When t-PbTiO3(001) (space group P4mm) between Rh-terminated RhAl(001) electrodes in short circuit (17 cation planes thick, ending in TiO2, CsCl-type RhAl strained to fit the film, abrupt single-domain model, at the interface that the polarization points away from) is calculated with r2SCAN+rVV10 (remark: not checked against measurements; the electrode is strained by up to 7.8%), the areal density of contacts from the film's O to the electrode's Rh is 13.3 per nm², the shortest length of contacts from the film's O to the electrode's Rh is 2.06 Å, the mean length of contacts from the film's O to the electrode's Rh is 2.06 Å, the areal density of contacts from the film's Ti to the electrode's Rh is 26.6 per nm², the shortest length of contacts from the film's Ti to the electrode's Rh is 3.03 Å and the mean length of contacts from the film's Ti to the electrode's Rh is 3.03 Å.
When a shorted capacitor of tetragonal (P4mm) PbTiO3 (001) between Rh(001) electrodes (17 cation planes thick, ending in TiO2, fcc Rh strained to fit the film, abrupt single-domain model, at the interface that the polarization points toward) is calculated with r2SCAN+rVV10 (remark: not checked against measurements), the areal density of contacts from the film's O to the electrode's Rh is 13.3 per nm², the shortest length of contacts from the film's O to the electrode's Rh is 2.12 Å, the mean length of contacts from the film's O to the electrode's Rh is 2.12 Å, the areal density of contacts from the film's Ti to the electrode's Rh is 26.6 per nm², the shortest length of contacts from the film's Ti to the electrode's Rh is 2.71 Å and the mean length of contacts from the film's Ti to the electrode's Rh is 2.71 Å.
We ran r2SCAN+rVV10 on a metal-ferroelectric-metal stack of (111)-oriented Pca2_1 ZrO2 and Rh(111) electrodes at zero bias (6 cation planes thick, fcc Rh strained to fit the film, abrupt single-domain model, polarization counted from cubic fluorite, at the interface that the polarization points away from) (remark: not checked against measurements) and found that its areal density of contacts from the film's O to the electrode's Rh is 10.9 per nm², its shortest length of contacts from the film's O to the electrode's Rh is 1.97 Å, its mean length of contacts from the film's O to the electrode's Rh is 2.18 Å, its areal density of contacts from the film's Zr to the electrode's Rh is 32.8 per nm², its shortest length of contacts from the film's Zr to the electrode's Rh is 2.92 Å and its mean length of contacts from the film's Zr to the electrode's Rh is 3.43 Å.
When a ferroelectric Pca2_1 Hf0.5Zr0.5O2(001) film sandwiched between Rh(111) electrodes under short-circuit conditions (8 cation planes thick, ordered alloy, fcc Rh strained to fit the film, abrupt single-domain model, polarization counted from cubic fluorite, at the interface that the polarization points away from) is calculated with r2SCAN+rVV10 (remark: not checked against measurements; the electrode is strained by up to 5.4%), the areal density of contacts from the film's O to the electrode's Rh is 12.6 per nm², the shortest length of contacts from the film's O to the electrode's Rh is 2.00 Å, the mean length of contacts from the film's O to the electrode's Rh is 2.10 Å, the areal density of contacts from the film's Zr to the electrode's Rh is 11.4 per nm², the shortest length of contacts from the film's Zr to the electrode's Rh is 3.01 Å and the mean length of contacts from the film's Zr to the electrode's Rh is 3.45 Å.